Simulation summary

r2SCAN+rVV10 predicts that a (001)-oriented InTaO3 surface in C2/m, No. 12 has a surface energy of 0.31 J/m2.

r2SCAN gives a (11-20)-oriented Ca4SiO6 surface in R-3c, No. 167 a surface energy of 1.14 J/m2.

r2SCAN gives a (100)-oriented Ca2BiF surface in P21/c, No. 14 a surface energy of 0.50 J/m2.

r2SCAN predicts that a (11-20)-oriented Hf2Sn surface in P63/mmc, No. 194 has a surface energy of 1.37 J/m2.

r2SCAN+rVV10 gives a (101)-oriented KAu3In4 surface in P4/mmm, No. 123 a surface energy of 0.72 J/m2.

PBEsol gives a (116)-oriented Pd4Cu3Al2 surface in I4/mmm, No. 139 a surface energy of 1.81 J/m2.

r2SCAN+rVV10 gives the (01-13) surface of YCuTe2 in P3m1 a surface energy of 0.48 J/m2.

r2SCAN gives the (101) surface of AgBiOSe in P4/nmm a surface energy of 0.49 J/m2.

r2SCAN predicts that the (110) surface of SmNbB4 in Cmmm has a surface energy of 2.36 J/m2.

r2SCAN gives a (310)-oriented rutile IrO2 surface a surface energy of 2.27 J/m2.

r2SCAN+rVV10 gives the (10-15) surface of Mo2SeS3 in P3m1 (remark: may be polar) a surface energy of 1.19 J/m2.

r2SCAN gives a (210)-oriented antiperovskite Sr3PbO surface in Pm-3m, No. 221 a surface energy of 0.84 J/m2.

r2SCAN gives a (10-1)-oriented Y6N5 surface in C2/m, No. 12 a surface energy of 1.10 J/m2.

r2SCAN predicts that a (112)-oriented CaBe2Ge2-type SmNi2As2 surface (without spin polarization) has a surface energy of 1.01 J/m2.

r2SCAN predicts that a (112)-oriented LiCaP surface in Pnma, No. 62 has a surface energy of 0.97 J/m2.

r2SCAN+rVV10 predicts that a (100)-oriented TlHClF surface in Ima2, No. 46 has a surface energy of 0.27 J/m2.

r2SCAN gives the (11-20) surface of DyNiZn in P-62m (no spin) a surface energy of 1.40 J/m2.

r2SCAN+rVV10 gives the (11-22) surface of Cs3O in P63/mcm a surface energy of 0.15 J/m2.

r2SCAN predicts that a (211)-oriented NaSrB12 surface in Fm-3m, No. 225 has a surface energy of 2.12 J/m2.

r2SCAN predicts that a (105)-oriented Zr2Ni surface in I4/mmm, No. 139 has a surface energy of 1.88 J/m2.

r2SCAN gives a (201)-oriented Tm2MgGe2 surface in P4/mbm, No. 127 a surface energy of 1.32 J/m2.

r2SCAN gives a (21-1)-oriented BaTi6O13 surface in P-1, No. 2 a surface energy of 0.87 J/m2.

r2SCAN+rVV10 gives a (101)-oriented HgAl2S4 surface in I-4, No. 82 a surface energy of 0.70 J/m2.

r2SCAN+rVV10 predicts that the (001) surface of CuAu-ordered GaAlAs2 in P-4m2 has a surface energy of 1.09 J/m2.

r2SCAN predicts that a (112)-oriented Ba2BiO4 surface in I4/mmm, No. 139 has a surface energy of 0.53 J/m2.

r2SCAN gives a (010)-oriented AgAl3As2Te2 surface in Cm, No. 8 a surface energy of 0.48 J/m2.

r2SCAN predicts that the (11-1) surface of Ca5Au2 in C2/c has a surface energy of 0.62 J/m2.

r2SCAN gives a (101)-oriented Ca2LaCuF8 surface in I4/mmm, No. 139 a surface energy of 0.49 J/m2.

r2SCAN predicts that a (111)-oriented Heusler Fe2TiSn surface in Fm-3m, No. 225 has a surface energy of 1.94 J/m2.

r2SCAN+rVV10 gives a (13-3)-oriented Cu2SiTe3 surface in Cc, No. 9 (remark: may be polar) a surface energy of 0.50 J/m2.

r2SCAN gives a (101)-oriented Pd5GeSb surface in P4/mmm, No. 123 a surface energy of 1.25 J/m2.

r2SCAN+rVV10 gives a (110)-oriented Ag2GaBSe4 surface in I-4, No. 82 a surface energy of 0.71 J/m2.